CpH adsorbed on Al-terminated Al3Ta(110) | rev-vdW-DF2 (remark: this method missed its lab check on binding energies) | ΔG of adsorption at 200 °C and a pressure of 10 Pa, harmonic adsorbate model 0.40 eV | ΔG of adsorption at 300 °C and a pressure of 10 Pa, harmonic adsorbate model 0.66 eV | ΔG of adsorption at 400 °C and a pressure of 10 Pa, harmonic adsorbate model 0.93 eV
cyclo[CH2CH2CH2CH2CH2CH2CHCH] adsorbed on Ru(0001) | optB88-vdW//rev-vdW-DF2 (remark: the same calculation in rev-vdW-DF2 missed its lab check on binding energies) | ΔG of adsorption at 200 °C and a pressure of 10 Pa, harmonic adsorbate model -0.45 eV | ΔG of adsorption at 300 °C and a pressure of 10 Pa, harmonic adsorbate model -0.16 eV | ΔG of adsorption at 400 °C and a pressure of 10 Pa, harmonic adsorbate model 0.12 eV